Simulation summary

Compound, Symmetry, Functional, Result
tetragonal Ca2TiPt7P3, #119, r²SCAN, ωp 2.55 eV; r.m.s. Fermi speed 3.14 ×10⁵ m/s; product of resistivity and mean free path 26.3 ×10⁻¹⁶ Ω m²; minimum plasma energy ħω_p 1.71 eV; maximum Drude plasma frequency 2.88 eV; ρ0λ along the best axis 20.3 ×10⁻¹⁶ Ω m²
Zr4CoAu, P4/mcc, r²SCAN, G-modulus 25.4 GPa; modulus of elasticity in tension 71.4 GPa; Poisson ratio (ν) 0.40; volumetric mass density 8.67 g/cm3; inverse volume compressibility 122 GPa; universal anisotropy index (5G_V/GR + KV/KR − 6) 1.5
tetragonal EuRuGe, #129, r²SCAN, Ru quadrupolar coupling magnitude 79.8 MHz; highest-frequency Ru NQR line 23.9 MHz; EFG tensor eigenvalue Vzz for Ge -0.40 ×10²¹ V/m²; asymmetry parameter of the electric field gradient at Ge 0.00; Ge quadrupolar coupling magnitude 1.89 MHz; highest-frequency Ge NQR line 0.315 MHz
monoclinic Ba3Au8Sn3, #12, r²SCAN, shortest Au–Sn bond length 2.79 Å; shortest Ba–Au bond length 3.18 Å